Within SOGGA11, Sr substituting for W in wolframite-type MgWO4 in P2/c (1 in 8) (remark: doubtful: it includes the strain energy of another functional's geometry) is found to have a substitutional energy of 8.79 eV.
Within r2SCAN, a vanadium-on-Cr substitution in CrMn2Ni in #123 (1 in 8) (remark: doubtful: it includes the strain energy of another functional's geometry) is found to have a substitutional energy of -0.89 eV.
A Ge-on-Hg substitution (Ge_Hg) in stannite-type Cu2HgSnTe4 (1 in 4) was studied in r2SCAN (remark: doubtful), where its substitutional energy equals 0.89 eV.
Within LDA, an In-on-Ga substitution (In_Ga) (site 1 of 3) in Ga3Al4P6As in #8 (1 in 9) (remark: doubtful: it includes the strain energy of another functional's geometry) is found to have a substitutional energy of 0.44 eV.
Within MACE-MPA-0 (machine-learned potential), a Pd-on-Pt substitution (Pd_Pt) (next to 6 Mg and 3 Sc) in MgScPt in #157 (1 in 18) is found to have a substitutional energy of 0.79 eV.
Within r2SCAN, Bi substituting for Sn in Ag2SnTiS4 in Pmn21 (1 in 4) is found to have a substitutional energy of 0.95 eV.
Within HSE06+D3(BJ), a Bi-on-Mo substitution (Bi_Mo) (site 2 of 2) in TiMo2S6 in #8 (1 in 6) is found to have a substitutional energy of 4.98 eV.
Within r2SCAN+rVV10, Fe substituting for Ni in 2H-BaNiO3 in P63/mmc (1 in 6) (remark: doubtful: the run may have ended in a false, metastable or unconverged electronic or spin state) is found to have a substitutional energy of -1.13 eV.
Within AM05, an In-on-Pd substitution (In_Pd) in SrMgPdGe2 in #119 (1 in 5) (remark: doubtful: it includes the strain energy of another functional's geometry) is found to have a substitutional energy of 0.65 eV.
A P-on-Se substitution (P_Se) in Pb2SeTe in #160 (1 in 7) was studied in SevenNet-0 (machine-learned potential), where its substitutional energy equals 1.56 eV.
Within PET-MAD-S 1.6 (machine-learned potential), a Ta-on-Nb substitution (Ta_Nb) (site 1 of 2) in monoclinic Nb6C5 in #12 (1 in 18) is found to have a substitutional energy of -0.09 eV.
A C-on-N substitution (C_N) (site 2 of 4) in In2AlN3 in #146 (1 in 24) was studied in HSE06 (remark: doubtful: it includes the strain energy of another functional's geometry), where its substitutional energy equals 4.01 eV.
Within SOGGA, a Hg-on-Ga substitution (Hg_Ga) in Ti6Ga2N in #123 (1 in 8) (remark: doubtful: it includes the strain energy of another functional's geometry) is found to have a substitutional energy of 0.49 eV.
As substituting for P in Ba4GeP in P4/mmm (1 in 4) was studied in PBEsol, where its substitutional energy equals -0.15 eV.
Au substituting for As in CdAs2 in I4122 (1 in 16) was studied in SCAN+rVV10 (remark: doubtful: it includes the strain energy of another functional's geometry), where its substitutional energy equals 1.16 eV.
Within HSE06, a Zn-on-Au substitution (Zn_Au) in BaAuCu in #187 (1 in 8) is found to have a substitutional energy of 0.99 eV.
Bi substituting for In in Ba4In2O in I41/amd (1 in 8) was studied in r2SCAN, where its substitutional energy equals -0.92 eV.
A P-on-N substitution (P_N) (next to 2 Mg and 4 Zr) in MgZr3N4 in #139 (1 in 20) was studied in LDA (remark: doubtful: it includes the strain energy of another functional's geometry), where its substitutional energy equals 3.76 eV.
Within PBEsol, an Ir-on-Sc substitution (Ir_Sc) in wolframite-type scandium niobate in #13 (1 in 8) is found to have a substitutional energy of 8.39 eV.
Fe substituting for V in Nb4VC2N3 in P3m1 (1 in 4) was studied in HSE06, where its substitutional energy equals 3.16 eV.
Au substituting for Nb in Nb2GaC MAX phase in P63/mmc (1 in 16) was studied in MACE-MPA-0 (machine-learned potential), where its substitutional energy equals 2.83 eV.
Within PBEsol, Cd substituting for Al in YPd2Al in P63/mmc (1 in 8) is found to have a substitutional energy of 0.93 eV.
A vanadium-on-Si substitution in B20 nickel monosilicide in #198 (1 in 16) was studied in HSE06 (remark: doubtful: it includes the strain energy of another functional's geometry), where its substitutional energy equals -0.26 eV.
A Ge-on-Nb substitution (Ge_Nb) in B-niobia in #15 (1 in 8) was studied in mBEEF (remark: doubtful: it includes the strain energy of another functional's geometry), where its substitutional energy equals 6.38 eV.